Simulation summary

Task: estimate the PBEsol result for TaNb5Te8 (Pm).
Answer: volume 25 A^3/atom

Q: What does HSE06 give for Na3Ca2BiO6 (Fddd)?
A: The calculated direct band gap is 3.456 eV.

Task: estimate the HSE06 result for rhombohedral Y₄AuCu₂Zn (R-3m, #166).
Answer: density of electronic states g(E) within roughly 0.4 eV on either side of the Fermi level 0.553 states/eV per atom

Q: What does r2SCAN+D3(BJ) give for a Pb-on-Ta substitution (PbTa) in 2H-TaS₂ (on 1 of 8 sublattice sites) (remark: doubtful: the cells may differ in a second way, such as a distortion that only some of them made, so their differences needn't come from the stated change)?
A: The density of electronic states g(E) within roughly 0.4 eV on either side of the Fermi level is 0.518 states/eV per atom.

Task: estimate the r²SCAN result for a Li-on-Bi substitution (LiBi) in anti-ThCr2Si2-type La₂BiO₂ (on 1 of 5 sublattice sites).
Answer: a-axis length 4.117 angstrom, cell length c 13.97 angstrom, mean distance between the dopant and its 20 nearest neighbours 3.861 angstrom and change in average atomic volume 0.085 %

Experiment gives Cu2ZnSiSe4 (Pmn21) a band gap of 2.15 eV (wurtz-stannite, indirect, E perpendicular to c, extrapolated to 0 K).
Q: What does SCAN0 give for wurtzite-stannite Cu₂ZnSiSe₄?
A: The calculated largest energy gap near the Fermi level is 2.532 eV and the calculated energy gap between occupied and unoccupied states is 2.532 eV.

Q: What does MS-B86bl give for a sheet of SnTaVS6 (Cm) (1 layer) (remark: doubtful)?
A: The work function Φ is 5.8 eV.

Task: estimate the SOGGA11 result for Ta5Mo4Fe (P4/mmm).
Answer: density of electronic states g(E) within roughly 0.4 eV on either side of the Fermi level 0.708 states/eV per atom, spin polarization ratio near the Fermi energy 5.44 % and maximum local spin moment 0.720 μB

Q: What does r²SCAN give for the orthorhombic NbWMo₄ (010) surface (Cmm2, #35) (8.9 Å thick film)?
A: The surface energy per unit area is 3.0 J/m².

Q: What does HSE06 give for the tetragonal TiVZn₄ (110) surface (P4/mmm, #123) (3.8 Å thick film)?
A: The spin polarization ratio near the Fermi energy is -44.56 % and the maximum local spin moment is 1.597 μB.

Task: estimate the HSE06 result for the orthorhombic Au₂Ag₆Sb (010) surface (Immm, #71) (13.0 Å thick film).
Answer: work function Φ 4.0 eV

Task: estimate the HISS result for the orthorhombic BaScAuS₃ (110) surface (Cmcm, #63) (7.6 Å thick film) (remark: doubtful: it includes the strain energy of another functional's geometry).
Answer: surface energy per unit area 0.4 J/m²